First-principles data

DFT-r2SCAN run on Li2MgO2 [I2_12_12_1] finished: net moment = 0.0 μB per atom
r2SCAN+rVV10 run on NaSbSe2 [C2/c] finished: energy of formation = -0.8 eV per atom
DFT-r2SCAN run on zinc blende CuBr finished: net moment = 0.0 μB per atom
DFT-r2SCAN run on BaPd3 [R-3m] finished: density = 9.28 g/cm³, energy above competing phases = -2 meV/atom, cohesive energy = 4.09 eV/atom, states at Fermi level = 0.76 per eV per atom
r2SCAN+rVV10 run on YThH4 [P4/mmm] finished: energy of formation = -0.7 eV per atom
PBEsol, on the structure from r2SCAN, of the electrons alone, at long wavelengths run on alpha-PbO2-type GeO2 [Pbcn] finished: refractive index in PBEsol = 2.123, birefringence in PBEsol = 0.041 [expt.: GeO2 (amorphous): refractive index 1.6 (glass); GeO2 (hexagonal, P3121): size of the birefringence 0.04]
DFT-r2SCAN run on LiReAl [P4/nmm] finished: net moment = 0.0 μB per atom
HSE06, with the vacuum from r2SCAN+rVV10 run on Nb2TeSe2O13 (0 0 1) [C2] finished: ionisation energy by HSE06 = 9.85 eV, electron affinity by HSE06 at the most stable face = 5.66 eV